Calculated properties

ScTiAs2 (No. 166) / r2SCAN / ωp 3.76 eV / rms band velocity at the Fermi level 4.58 ×10⁵ m/s / ρλ 18.0 ×10⁻¹⁶ Ω m² / lowest plasma frequency ωp 3.57 eV / maximum plasma frequency 3.84 eV / product of resistivity and electron mean free path along the most favourable axis 16.9 ×10⁻¹⁶ Ω m²
Cu2AuGa (No. 59) / r2SCAN / ωp 7.68 eV / rms band velocity at the Fermi level 10.2 ×10⁵ m/s / ρλ 8.93 ×10⁻¹⁶ Ω m² / lowest plasma frequency ωp 6.94 eV / maximum plasma frequency 8.51 eV / product of resistivity and electron mean free path along the most favourable axis 7.63 ×10⁻¹⁶ Ω m²
Zr3CTe3 (No. 11) / r2SCAN / ωp 2.04 eV / rms band velocity at the Fermi level 3.80 ×10⁵ m/s / ρλ 49.2 ×10⁻¹⁶ Ω m² / lowest plasma frequency ωp 0.57 eV / maximum plasma frequency 3.32 eV / product of resistivity and electron mean free path along the most favourable axis 19.7 ×10⁻¹⁶ Ω m²
La6As5F (No. 12) / r2SCAN+rVV10 / ωp 3.13 eV / rms band velocity at the Fermi level 5.82 ×10⁵ m/s / ρλ 29.6 ×10⁻¹⁶ Ω m² / lowest plasma frequency ωp 2.93 eV / maximum plasma frequency 3.26 eV / product of resistivity and electron mean free path along the most favourable axis 27.3 ×10⁻¹⁶ Ω m²
SrRh12Si6 (No. 166) / r2SCAN / ωp 3.10 eV / rms band velocity at the Fermi level 3.38 ×10⁵ m/s / ρλ 18.6 ×10⁻¹⁶ Ω m² / lowest plasma frequency ωp 3.09 eV / maximum plasma frequency 3.13 eV / product of resistivity and electron mean free path along the most favourable axis 18.4 ×10⁻¹⁶ Ω m²
PbPt2O4 (No. 2) / r2SCAN / ωp 2.64 eV / rms band velocity at the Fermi level 3.21 ×10⁵ m/s / ρλ 28.5 ×10⁻¹⁶ Ω m² / lowest plasma frequency ωp 1.51 eV / maximum plasma frequency 3.95 eV / product of resistivity and electron mean free path along the most favourable axis 17.5 ×10⁻¹⁶ Ω m²
Y7Rh20B14 (No. 69) / r2SCAN / ωp 2.58 eV / rms band velocity at the Fermi level 3.06 ×10⁵ m/s / ρλ 24.3 ×10⁻¹⁶ Ω m² / lowest plasma frequency ωp 2.46 eV / maximum plasma frequency 2.77 eV / product of resistivity and electron mean free path along the most favourable axis 22.4 ×10⁻¹⁶ Ω m²
CdI2-type ZrTe2 / r2SCAN+rVV10 / ωp 1.67 eV / rms band velocity at the Fermi level 4.07 ×10⁵ m/s / ρλ 77.2 ×10⁻¹⁶ Ω m² / lowest plasma frequency ωp 1.08 eV / maximum plasma frequency 1.90 eV / product of resistivity and electron mean free path along the most favourable axis 62.5 ×10⁻¹⁶ Ω m²
Na3Ag4F8 (No. 12) / r2SCAN / ωp 1.40 eV / rms band velocity at the Fermi level 1.31 ×10⁵ m/s / ρλ 44.6 ×10⁻¹⁶ Ω m² / lowest plasma frequency ωp 0.90 eV / maximum plasma frequency 1.90 eV / product of resistivity and electron mean free path along the most favourable axis 26.1 ×10⁻¹⁶ Ω m²
Sc2RhZn3 (R-3m) / r2SCAN / ωp 4.51 eV / rms band velocity at the Fermi level 4.20 ×10⁵ m/s / ρλ 10.8 ×10⁻¹⁶ Ω m² / lowest plasma frequency ωp 4.16 eV / maximum plasma frequency 4.67 eV / product of resistivity and electron mean free path along the most favourable axis 10.3 ×10⁻¹⁶ Ω m²
BaTi4Te8 (R-3m) / r2SCAN+rVV10 / ωp 1.57 eV / rms band velocity at the Fermi level 2.28 ×10⁵ m/s / ρλ 54.9 ×10⁻¹⁶ Ω m² / lowest plasma frequency ωp 0.28 eV / maximum plasma frequency 1.92 eV / product of resistivity and electron mean free path along the most favourable axis 37.4 ×10⁻¹⁶ Ω m²
CaMgAg6 (No. 25) / r2SCAN / ωp 6.15 eV / rms band velocity at the Fermi level 9.43 ×10⁵ m/s / ρλ 12.8 ×10⁻¹⁶ Ω m² / lowest plasma frequency ωp 5.40 eV / maximum plasma frequency 6.80 eV / product of resistivity and electron mean free path along the most favourable axis 11.0 ×10⁻¹⁶ Ω m²